Simulation summary

[DFT-PBEsol] orthorhombic vanadium monoboride (VB) [Cmcm], using the TiB cell parameters: density of states within about 0.2 eV of the Fermi energy = 0.390 states/eV per atom, mean magnitude of the group velocity on the Fermi surface = 3.350 10⁵ m/s
[DFT (LDA)] orthorhombic AuBaSi [Pmma] (remark: doubtful): density of states within about 0.2 eV of the Fermi energy = 0.427 states/eV per atom
[DFT-r2SCAN] rhombohedral Al5N2AsSb2 [R3m]: density of states within about 0.2 eV of the Fermi energy = 0.222 states/eV per atom
[DFT-HSE06] rhombohedral NiIr [R-3m]: density of states within about 0.2 eV of the Fermi energy = 0.803 states/eV per atom, mean magnitude of the group velocity on the Fermi surface = 6.113 10⁵ m/s